Calculated properties

Within DFT (r2SCAN), tetragonal Ti5Se4 [I4/m] is found to have a shear modulus of 41 GPa and an elastic modulus (E) of 100 GPa. Li2ZnSnTe4 [I-42m] was studied in r²SCAN+rVV10, where its shear modulus equals 13 GPa and its elastic modulus (E) equals 34 GPa. Within DFT (r2SCAN), rhombohedral Ta2Al4C5 [R-3m] is found to have a shear modulus of 153 GPa and an elastic modulus (E) of 374 GPa. Within r²SCAN+rVV10, tetragonal Hg8Tl [I4/mmm] is found to have a shear modulus of 5 GPa and an elastic modulus (E) of 14 GPa. tetragonal K2HgGeS4 [I-42m] was studied in r²SCAN+rVV10, where its shear modulus equals 16 GPa and its elastic modulus (E) equals 40 GPa. Within DFT (r2SCAN), tetragonal Ho2Ge2O7 [P4_12_12] is found to have a shear modulus of 65 GPa and an elastic modulus (E) of 170 GPa. Within DFT (r2SCAN), orthorhombic La4Zn3O9 [Pnma] is found to have a shear modulus of 50 GPa and an elastic modulus (E) of 130 GPa. orthorhombic ScTaC [Pmmn] was studied in r²SCAN+rVV10, where its shear modulus equals 88 GPa and its elastic modulus (E) equals 217 GPa. rock-salt ScSe [Fm-3m] was studied in r²SCAN+rVV10, where its shear modulus equals 46 GPa and its elastic modulus (E) equals 118 GPa. monoclinic Ba2Rh2Sn [C2/c] was studied in DFT (r2SCAN), where its shear modulus equals 19 GPa and its elastic modulus (E) equals 52 GPa. Within r²SCAN+rVV10, monoclinic Cs5Bi4 [C2/m] is found to have a shear modulus of 7 GPa and an elastic modulus (E) of 17 GPa. Within DFT (r2SCAN), TiNiSi-type LaPtSn [Pnma] is found to have a shear modulus of 37 GPa and an elastic modulus (E) of 99 GPa. Within r²SCAN+rVV10, tetragonal CdIn2S4 [I-4] is found to have a shear modulus of 16 GPa and an elastic modulus (E) of 43 GPa. Within r²SCAN+rVV10, InTeSe [P21/c] is found to have a shear modulus of 13 GPa and an elastic modulus (E) of 33 GPa. AuGe63 [P-43m] was studied in DFT (r2SCAN), where its shear modulus equals 40 GPa and its elastic modulus (E) equals 100 GPa. monoclinic La2Pt4In3 [C2/m] was studied in DFT (r2SCAN), where its shear modulus equals 26 GPa and its elastic modulus (E) equals 73 GPa.